Calculated properties

orthorhombic Ca3LaAlAs4 (#54) | DFT-r2SCAN | ρ_calc 4.12 g/cm3 | decomposition energy (negative if stable) 27 meV atom⁻¹ | E_coh 4.17 eV/atom
hexagonal C3N4 (#194), NSP calculation | r2SCAN+rVV10 | ρ_calc 2.22 g/cm3 | E_coh 5.78 eV/atom; vs experimental value: C3N4 (cubic (c-C3N4), primitive): density = 2.62 g/cm³ (X-ray density, recovered to ambient, X-ray diffraction)
tetragonal Ni2Pd2H (#123) | DFT-PBEsol | ρ_calc 10.36 g/cm3 | N(E_F) 1.41 per eV per atom
triclinic Na3CoO(CO3)2 (#1) | r2SCAN+U | ρ_calc 2.55 g/cm3
orthorhombic SrCr3Ga5 (#38) | DFT-r2SCAN | ρ_calc 5.93 g/cm3 | E_coh 3.10 eV/atom | N(E_F) 0.555 per eV per atom
trigonal NiZnAsBr (#156) | r2SCAN+rVV10 | ρ_calc 6.25 g/cm3 | decomposition energy (negative if stable) 186 meV atom⁻¹ | E_coh 3.16 eV/atom | N(E_F) 0.21 per eV per atom
NiTeSe5 (P21) | r2SCAN+rVV10 | ρ_calc 5.56 g/cm3 | decomposition energy (negative if stable) 50 meV atom⁻¹ | E_coh 3.09 eV/atom | N(E_F) 0.14 per eV per atom
orthorhombic LaYMgO4 (#57) | DFT-r2SCAN | ρ_calc 5.63 g/cm3 | decomposition energy (negative if stable) 96 meV atom⁻¹ | E_coh 6.47 eV/atom